First-principles data

Task: estimate the RPBE//rev-vdW-DF2 result for the surface step Al(CH3)3* + RuF5* → Al(CH3)3F* + RuF4* on the Al/Ru-terminated (110) face of RuAl (remark: this method puts whole depositions too far uphill; a bond is so stretched that an adsorbate may be little more than its pieces).
Answer: Δ$_r$E for separately adsorbed species -0.75 eV

Task: estimate the rev-vdW-DF2 result for decomposition of adsorbed SiI$_3$CH$_3$ to adsorbed CH$_3$ and adsorbed SiI$_3$ on Si/Ti-terminated Ti$_5$Si$_3$(0001) (remark: not checked against measurements; the program warned about an electronic state).
Answer: Δ$_r$E for separately adsorbed species -2.53 eV

Q: What does r²SCAN+rVV10 give for the reaction SiH3* → SiH2* + H* (further dissociation; following SiH3(NiPr2) → SiH3* + NiPr2*; the grafted Si is bonded to one Ge of the surface) on clean Ge(100)-p(2×2) with buckled dimers (lateral cell area of 1.28 nm²) (remark: not checked against measurements; a state may be no true minimum)?
A: The reaction energy (ΔE$_{rxn}$) is 0.26 eV.

Q: What does HSE06-D3(BJ)//r²SCAN+rVV10 give for the reaction H2S(g) → SH* + H* (dissociative adsorption) at facing atoms of two dimer rows (bare Si and bare Si) on clean Si(001) 2×1 (lateral cell area of 2.36 nm²) (remark: not checked against measurements; a state with two lone dangling bonds may have a lower, spin-polarized form)?
A: The overall reaction energy, from the separated reactants to the product is -2.40 eV.

Q: What does RPBE//rev-vdW-DF2 give for NH$_2$* + O* → NH* + OH* on the Si-terminated HfSi(210) surface (b < c < a) (remark: not checked against measurements)?
A: The Δ$_r$E for separately adsorbed species is 0.04 eV.

Q: What does optB88-vdW//rev-vdW-DF2 give for the reaction CH2C(CH)N* → CH2CN* + CH* on Al/Cu-terminated η2-CuAl(001) (axes b < c < a) (remark: not checked against measurements; the surface itself rearranges)?
A: The Δ$_r$E for separately adsorbed species is -0.08 eV.

Q: What does RPBE//rev-vdW-DF2 give for the HN(CH$_3$)$_2$* → N(CH$_3$)$_2$* + H* step on a θ-CuAl$_2$(101) slab with mixed Al/Cu termination (remark: not checked against measurements)?
A: The Δ$_r$E for separately adsorbed species is -0.06 eV.

Q: What does RPBE//r²SCAN+rVV10 give for the reaction WCl4* → WCl3* + Cl* (further dissociation; following WCl5 → WCl4* + Cl*; the grafted W is bonded to four Rh of the surface) on bare Rh(111) (0.99 nm² cell) (remark: not checked against measurements; its electronic state is in doubt; other bonds change too; r2SCAN+rVV10's magnetism here may be an artefact)?
A: The reaction energy (ΔE$_{rxn}$) is -0.01 eV.

Task: estimate the r²SCAN+rVV10//rev-vdW-DF2 result for I loss from adsorbed cyclo[CH(SiI$_2$)CHCHCHCH] to give adsorbed cyclo[CH(SiI)CHCHCHCH] and adsorbed I on Sc/Si-terminated ScSi(010) (axes ordered c < a < b) (remark: not checked against measurements).
Answer: Δ$_r$E for separately adsorbed species -0.79 eV

Task: estimate the RPBE//r²SCAN+rVV10 result for the etch step (*N)2Si(OH)2 + H3PO4(g) → (*N)Si(OH)2(OPO(OH)2)···*NH (H3PO4 adding across the Si-N back bond; once the site has reacted with 1 H2O; the site also has a dative bond to *NH2) on NH$_2$/NH-terminated β-Si$_3$N$_4$(0001) (6.0 and 6.0 nm⁻², respectively) (A = 1.50 nm² per surface cell) (remark: not checked against measurements; other bonds change too).
Answer: energy of reaction at the most stable site found, referenced to the separated reactants -1.53 eV

Task: estimate the r²SCAN+rVV10//rev-vdW-DF2 result for ZrF$_4$* + AlI$_2$* → AlFI$_2$* + ZrF$_3$* over Al-terminated ZrAl$_3$(110) in the D0_23 structure (remark: this method puts whole depositions too far uphill).
Answer: Δ$_r$E for separately adsorbed species 0.52 eV

Q: What does RPBE//r²SCAN+rVV10 give for the etch step CCl4(g) → CCl (on 3 Ta) + 3 Cl (each on 3 Ta) (CCl4 breaking its C-Cl bond) on Ta-terminated θ-TaN(0001) slab, bare (A = 0.89 nm² per surface cell) (remark: not checked against measurements; its electronic state is in doubt; the surface is metastable, as it has a lower form)?
A: The reaction energy ΔE$_r$ from the isolated reactants to the product is -9.09 eV.

Q: What does rev-vdW-DF2 give for the elementary step CH$_3$OH* → CH$_2$OH* + H* on CH$_2$CHCHCH$_2$-covered Ru(0001) with 2.0 preadsorbed CH$_2$CHCHCH$_2$ per nm² (lateral cell area: 1.02 nm²) (remark: not checked against measurements)?
A: The Δ$_r$E for separately adsorbed species is -0.21 eV.

Task: estimate the PBE0-D3(BJ) on r²SCAN+rVV10 geometries result for the reaction Zr-O + HCl → Zr-Cl + H-O of one molecule with one Zr-O bond in amorphous Zr$_2$Al$_2$O$_7$ network (min. found across such bonds) (remark: the same calculation in r2SCAN+rVV10 missed its lab check on reaction energies; a learned potential made the glass; the search is unsure in glasses with a metal; the attacked bond doesn't fully break).
Answer: energy of the product minus that of the free molecule plus the empty glass -0.53 eV

Task: estimate the rev-vdW-DF2 result for CH$_3$CH(CH$_2$)OH* → CH$_3$C(CH$_2$)OH* + H* on W(110) (remark: not checked against measurements).
Answer: Δ$_r$E for separately adsorbed species -0.68 eV

Q: What does rev-vdW-DF2 give for the dissociation of SiF$_4$* into SiF$_3$* and F* on the Si-terminated (112) surface of tetragonal WSi$_2$ precovered with 14.5 Si/nm² (lateral cell area: 1.24 nm²) (remark: not checked against measurements; an adsorbed state may be short-lived; the surface itself rearranges; the search may have missed a lower arrangement of the layer)?
A: The Δ$_r$E for separately adsorbed species is -0.99 eV.